Simulation summary

gas-phase reaction RuH2(PF3)4 → RuH2(PF3)3 + PF3; a collision-limit estimate on CCSD(T)//PBE0-D3(BJ) with Lindemann falloff (remark: not checked against measurements); log10 of an upper bound on the rate constant in s⁻¹ (300 °C, in 100 Pa of N2): 2.0
the gas-phase reaction Sc(Me-amd)3 → Sc(CH3NC(CH2)NCH3)(Me-amd) + HMe-amd, HMe-amd: N,N'-dimethylacetamidine, Me-amd: N,N'-dimethylacetamidinate; transition-state theory on ωB97M-V//PBE0-D3(BJ) with Lindemann falloff (remark: this method missed its lab check on main-group rates; the saddle lies below the separated products); log10 of an upper bound on the rate constant in s⁻¹ (300 °C, in 100 Pa of N2): -6.6
the gas-phase reaction BH2N(C(CH3)(NCH3))(CH3) → CH3NC(CH3)NCH2 + BH3; transition-state theory on PBE0-D3(BJ) with Lindemann falloff (remark: the same calculation in ωB97M-V missed its lab check on main-group rates; the saddle lies below the separated products); log10 of an upper bound on the rate constant in s⁻¹ (300 °C, in 100 Pa of N2): -8.2